Computed values

Within r2SCAN on r2SCAN+rVV10 geometries, a surface Ti atom (bonded to 7 Si, and to N and Ti of the adsorbate; 0.2 Å above the adsorbate-free surface's top heavy atom) beside reacted Ti(NEtMe)4 (split into C9H24N3Ti (on Si and Ti) and C3H8N (on Ti)) on TiSi2(001) (Strukturbericht C54, clean surface) (coverage 0.64 per nm²) (remark: the thin slab distorts; the surface is metastable, as it has a lower form; other products may be lower) is found to have a Bader charge of Ti (ground state) of 1.44 e and a Bader charge of Ti (with the core hole, counting its charge) of 1.03 e.
Within r2SCAN+rVV10, the reaction Si-O + NH3 → Si-NH2 + H-O of one molecule with one Si-O bond in SiO2 (amorphous, low density) (at one 1.63 Å bond picked as typical, with the attacked Si bonded to 4 O, and the leaving O to 2 Si at an angle of 127° to the bond) (remark: barely checked against measurements; the glass is a bond-switching model; probably about 0.2 eV too low, to judge by coupled cluster on molecules) is found to have a transition-state energy (relative to the free gas and the empty glass) of 1.92 eV.
Within BEEF-vdW on rev-vdW-DF2 geometries, an ordered monolayer of the thiol C6H5F9S (R-SH → RS* + ½ H2, R = 1H,1H,2H,2H-perfluorohexyl) on bare NiAl(110) (2.47 molecules per nm², 2 per cell) (remark: this kind of calculation missed its lab check; such changes were mostly too negative) is found to have a change in work function on coating of -0.01 eV.
Cleavage fracture on a (0001) plane decorated with Hf_Co substitutional defects in hexagonal cobalt metal (Co) (P6_3/mmc) (4.78 Hf per nm² or 1 per 4 primitive cells of the plane, neutral cell, cut between atomic planes 1.98 Å apart) was studied in RPBE on rescaled PBEsol geometries (remark: not checked against measurements), where its relaxed work of separation (both faces together) equals 3.32 J/m².
Within DFT-r2SCAN, GB diffusion of Ar in the Σ5 (310)[001] symmetric tilt GB of fcc Rh (remark: this method missed its lab check; may depend on the cell's width) is found to have a migration barrier of the Ar interstitial or interstitialcy (along [001]) of 1.61 eV.
perovskite SrZrO3 with 2 N for O and 1 O vacancy in 8 formula units (lowest arrangement found, stress-free, space group P1) was studied in DFT-PBEsol (remark: not checked against measurements), where its lowest zone-center optical phonon (39-atom cell, no LO-TO splitting) equals 38 cm-1 and its highest zone-center optical phonon (39-atom cell, no LO-TO splitting) equals 924 cm-1.
Within DFT-HSE06, oxygen vacancy near the interface of germanium (110) with GeO2 (0.3 Å into the amorphous GeO2 from interface 1, at a site bonded to 2 Ge) (remark: one site in one model; one charge is only metastable; a charge may be bound only by the small cell; this method missed its lab check) is found to have a transition level above valence band of Ge (0/-2) of 1.05 eV, a transition level below conduction band of Ge (0/-2) of -0.39 eV, a transition level above valence band of amorphous GeO2 (0/-2) of 4.26 eV and a transition level below conduction band of amorphous GeO2 (0/-2) of 0.93 eV.
Within RPBE//r2SCAN+rVV10, the reaction H2Se(g) → SeH* + H* (dissociative adsorption) at neighbouring atoms of two dimers in one row (bare Si and bare Si) on otherwise hydrogen-covered silicon (001)-(2×1) surface (2.36 nm² cell) (remark: not checked against measurements) is found to have an adsorption energy before reaction (negative if bound) of -0.38 eV and a reaction energy (from the separated reactants to the product) of -2.52 eV.
Within r2SCAN+rVV10, layered hexagonal (held flat) AlN with In on 16.7% of the cation sites and Gd on 16.7% of the cation sites (stress-free, one quasi-random Al32In8Gd8N48 cell) (remark: not checked against measurements) is found to have an energy relative to the wurtzite phase of 283.2 meV per formula unit.
An O atom (neighbours Ga at 1.86 Å (which has 4 O), Zn at 2.01 Å (4 O), Zn at 2.06 Å (4 O), Zn at 2.15 Å (4 O); 2.42 Å from the defect) at an O vacancy (charge +2; the missing O was bonded to 2 Ga and 1 Zn; nearest metals Zn at 1.9 Å, Ga at 2.5 Å, Ga at 2.8 Å, Ga at 2.8 Å and Ga at 3.2 Å) in a-Ga-Zn-O (cation ratio Ga:Zn = 2:1) (1 eV broadening, energy scale calibrated to ZnO's measured peak) was studied in r2SCAN with half a core hole (remark: not checked against measurements; a learned potential made the glass), where its peak cross-section of the O K-edge absorption (1st of 2 peaks) equals 1.04 Mb and its peak cross-section of the O K-edge absorption (2nd of 2 peaks) equals 1.36 Mb.
The reaction O-H* + Al2Cl6 → O-Al2Cl5* + HCl (first ligand exchange) on hydroxylated α-Al2O3(0001), with 15.3 bridging OH per nm² (1.37 nm² cell) was studied in transition-state theory on RPBE//r2SCAN+rVV10 (remark: r2SCAN+rVV10 missed its lab check on barriers; a barrierless path may exist; a higher saddle may lie on the way), where its log10 of the rate constant of crossing the barrier in s⁻¹ (from the adsorbed state, 100 °C) equals 0.6, its log10 of the rate constant of crossing the barrier in s⁻¹ (from the adsorbed state, 200 °C) equals 3.3, its log10 of the rate constant of crossing the barrier in s⁻¹ (from the adsorbed state, 300 °C) equals 5.0 and its log10 of the rate constant of crossing the barrier in s⁻¹ (from the adsorbed state, 400 °C) equals 6.3.
Within LAK on r2SCAN geometries, an O atom (neighbours Ga at 1.91 Å (which has 4 O), In at 2.13 Å (3 O), In at 2.20 Å (5 O); 2.96 Å from the defect) at an O vacancy holding one H (charge 0; as H on metal; the missing O was bonded to 3 In and 1 Zn; nearest metals Zn at 1.8 Å, In at 2.2 Å, In at 2.4 Å, In at 2.4 Å and Ga at 3.7 Å) in a-InGaZnO4 (remark: not checked against measurements; a learned potential made the glass; it may ionize in a larger cell; this form is never the stable one in HSE06) is found to have an isotropic ¹⁷O hyperfine coupling of -52.8 MHz, a principal ¹⁷O hyperfine value (smallest in size) of -39.4 MHz, a principal ¹⁷O hyperfine value (middle in size) of -39.9 MHz and a principal ¹⁷O hyperfine value (largest in size) of -79.1 MHz.